{"compound": "CrMoRu", "space_group": "Imma, orthorhombic", "method": "r2SCAN", "average nearest-neighbor distance around Mo (CN = 6) [Å]": 2.463}
{"compound": "Mg4MoTeO10", "space_group": "Amm2", "method": "HSE06", "average nearest-neighbor distance around Mo (CN = 6) [Å]": 1.908}
{"compound": "Mo3S4SeTe", "space_group": "Cm, monoclinic", "method": "r²SCAN+D3(BJ)", "average nearest-neighbor distance around Mo (CN = 6) [Å]": 2.476}
{"compound": "Mo4SSe5Te2", "space_group": "Pm, monoclinic", "method": "r²SCAN+rVV10", "average nearest-neighbor distance around Mo (CN = 6) [Å]": 2.563}
{"compound": "MoWO6", "space_group": "P-1, triclinic", "method": "PBEsol", "average nearest-neighbor distance around Mo (CN = 6) [Å]": 1.925}
{"compound": "HfZrCr2Mo2", "space_group": "Imm2, orthorhombic", "method": "r2SCAN", "average nearest-neighbor distance around Mo (CN = 6) [Å]": 2.604}
{"compound": "Hf2Mo2SSe5Te2", "space_group": "Pm, monoclinic", "method": "r²SCAN+rVV10", "average nearest-neighbor distance around Mo (CN = 6) [Å]": 2.604, "average nearest-neighbor distance around Hf (CN = 6) [Å]": 2.687}
{"compound": "Mo3S3Se2Te", "space_group": "Cm", "method": "r²SCAN+D3(BJ)", "average nearest-neighbor distance around Mo (CN = 6) [Å]": 2.496}
{"compound": "Re2MoS4SeTe", "space_group": "Cm", "method": "r²SCAN+D3(BJ)", "average nearest-neighbor distance around Mo (CN = 6) [Å]": 2.441, "average nearest-neighbor distance around Re (CN = 6) [Å]": 2.481}